Calculated properties

Q: What does LAK on r2SCAN geometries give for an O atom (neighbours Ga at 1.85 Å (which has 5 O), Zn at 2.01 Å (5 O), In at 2.20 Å (5 O), In at 2.26 Å (6 O); 2.84 Å from the defect) at an O vacancy (charge +1; the missing O was bonded to 2 In and 2 Ga; nearest metals Ga at 1.9 Å, In at 2.0 Å, In at 2.6 Å, Ga at 2.7 Å and Zn at 3.0 Å) in non-crystalline In–Ga–Zn oxide with [In]:[Ga]:[Zn] = 2:3:1 (remark: a learned potential made the glass; this form is never the stable one in HSE06)?
A: The integrated s spin density within the atom's PAW sphere is 0.005 electrons and the p component of the local spin magnetization in the PAW sphere is 0.057 electrons.

Task: estimate the DFT (r2SCAN) result for an In atom (neighbours O at 2.19, 2.24, 2.24, 2.33 and 2.64 Å; H at 2.37 Å; nearest metal Ga at 2.86 Å; 2.2 Å from the defect) with the most spin in its sphere at an O vacancy holding one H (charge 0; as H on metal; the missing O was bonded to 2 In, 1 Ga and 1 Zn; nearest metals Zn at 1.9 Å, Ga at 2.0 Å, In at 2.1 Å, In at 2.2 Å and Ga at 3.7 Å) in non-crystalline In–Ga–Zn oxide with [In]:[Ga]:[Zn] = 3:1:2 (remark: a learned potential made the glass; it may ionize in a larger cell; this form is never the stable one in HSE06).
Answer: integrated s spin density within the atom's PAW sphere 0.184 electrons, p component of the local spin magnetization in the PAW sphere 0.063 electrons and d contribution to the atomic spin moment inside the PAW sphere 0.002 electrons

Q: What does LAK on r2SCAN geometries give for an O atom (neighbours Zn at 1.86 Å (which has 4 O), Zn at 1.89 Å (3 O), Zn at 1.90 Å (4 O); 2.72 Å from the defect) at an O vacancy holding one H (charge 0; as H on metal; the missing O was bonded to 4 Zn; nearest metals Zn at 2.0 Å, Zn at 2.0 Å, Zn at 2.0 Å, Zn at 2.2 Å and Zn at 3.2 Å) in non-crystalline In–Ga–Zn oxide with [In]:[Ga]:[Zn] = 1:3:6 (remark: a learned potential made the glass; it may ionize in a larger cell; this form is never the stable one in HSE06)?
A: The integrated s spin density within the atom's PAW sphere is 0.004 electrons and the p component of the local spin magnetization in the PAW sphere is 0.045 electrons.

Task: estimate the HSE06 on r2SCAN geometries result for an O atom (neighbours Zn at 1.86 Å (which has 3 O), Ga at 1.88 Å (3 O), Zn at 1.93 Å (4 O); 2.49 Å from the defect) at an O vacancy (charge +1; the missing O was bonded to 1 Ga and 2 Zn; nearest metals Ga at 1.6 Å, Zn at 2.0 Å, Zn at 2.4 Å, Ga at 2.7 Å and Ga at 2.7 Å) in amorphous InGaZnO4 (cooled at 270 K/ps) (remark: a learned potential made the glass; this form is never the stable one in HSE06).
Answer: integrated s spin density within the atom's PAW sphere 0.009 electrons and p component of the local spin magnetization in the PAW sphere 0.061 electrons

Task: estimate the DFT (r2SCAN) result for an In atom (neighbours O at 2.10, 2.16, 2.18, 2.21 and 2.48 Å; nearest metal Zn at 3.11 Å; 5.29 Å from the defect) at an O vacancy holding one H (charge 0; as H on metal; the missing O was bonded to 2 In, 1 Ga and 1 Zn; nearest metals Zn at 2.0 Å, In at 2.3 Å, In at 2.3 Å, Ga at 2.3 Å and Ga at 3.3 Å) in non-crystalline In–Ga–Zn oxide with [In]:[Ga]:[Zn] = 4:1:1 (remark: a learned potential made the glass; it may ionize in a larger cell; this form is never the stable one in HSE06).
Answer: integrated s spin density within the atom's PAW sphere 0.034 electrons, p component of the local spin magnetization in the PAW sphere 0.023 electrons and d contribution to the atomic spin moment inside the PAW sphere 0.007 electrons

Q: What does DFT (r2SCAN) give for a Ga atom (neighbours O at 1.83, 1.87, 1.90 and 2.07 Å; nearest metal Zn at 2.88 Å; 1.73 Å from the defect) at an O vacancy (charge +1; the missing O was bonded to 1 In, 1 Ga and 1 Zn; nearest metals Ga at 1.7 Å, Zn at 1.9 Å, In at 2.1 Å, Zn at 3.3 Å and In at 3.4 Å) in non-crystalline In–Ga–Zn oxide with [In]:[Ga]:[Zn] = 2:1:2 (remark: a learned potential made the glass; this form is never the stable one in HSE06)?
A: The integrated s spin density within the atom's PAW sphere is 0.032 electrons, the p component of the local spin magnetization in the PAW sphere is 0.040 electrons and the d contribution to the atomic spin moment inside the PAW sphere is 0.010 electrons.

Task: estimate the HSE06 on r2SCAN geometries result for a Zn atom (neighbours O at 1.90, 1.96, 2.00 and 2.22 Å; nearest metal Zn at 3.02 Å; 2.61 Å from the defect) at interstitial H (charge 0; as H on metal; nearest metals Ga at 1.8 Å, Zn at 2.6 Å, Zn at 2.7 Å, Ga at 2.7 Å and In at 3.1 Å) in non-crystalline In–Ga–Zn oxide with [In]:[Ga]:[Zn] = 5:1:6 (remark: a learned potential made the glass; this form is never the stable one in HSE06).
Answer: integrated s spin density within the atom's PAW sphere -0.003 electrons, p component of the local spin magnetization in the PAW sphere -0.003 electrons and d contribution to the atomic spin moment inside the PAW sphere 0.000 electrons

Q: What does LAK on r2SCAN geometries give for an O atom (neighbours Zn at 1.90 Å (which has 3 O), Zn at 2.08 Å (4 O), Zn at 2.14 Å (4 O), In at 2.21 Å (5 O); 2.59 Å from the defect) at an O vacancy holding two H (charge +1; as two H on metals; the missing O was bonded to 2 In and 2 Zn; nearest metals Zn at 1.8 Å, Zn at 2.4 Å, In at 2.5 Å, In at 2.6 Å and Zn at 2.7 Å) in amorphous In-Zn-O with In:Zn = 1:3 (remark: a learned potential made the glass; the structure isn't a minimum in HSE06; this form is never the stable one in HSE06)?
A: The integrated s spin density within the atom's PAW sphere is 0.002 electrons and the p component of the local spin magnetization in the PAW sphere is 0.071 electrons.